Simulation summary

At the DFT (PBEsol) level, Ti2SiGe in Pmmm shows an electronic density of states near the Fermi level (within about 0.4 eV) of 0.637 states/eV per atom.

At the PBE+D3(BJ) level, a nanosheet of MoTiPdS₆ in Cm (2L) shows an energy of cleavage of 0.61 J/m^2.